isolated neutral Sb–Xe diatomic system, lowest electronic state found, head-on collision, by centre-of-mass energy; scalar-relativistic Hartree-Fock (remark: not checked against measurements); distance of closest approach at 1000 eV: 0.751 angstrom; distance of closest approach at 3000 eV: 0.537 angstrom